Formula & Symmetry & Theory & Poisson's ratio (Voigt–Reuss–Hill average) & Longitudinal acoustic velocity (polycrystalline average) [km/s] & Polycrystalline transverse sound velocity [km/s] & θ_D from elastic constants [K] \\
\hline
Tl2TeCl6 & Fm-3m & DFT (LDA) & 0.332 & 2.825 & 1.416 & 160.8 \\